Computed values

CoRuAl₂ (P4/mmm) by DFT-r2SCAN -> ε1 at 633 nm 4.5, imaginary part of the dielectric function at 633 nm 15
TiRhPtGa (I4̄m2) by DFT-r2SCAN -> ε1 at 633 nm 18, imaginary part of the dielectric function at 633 nm 23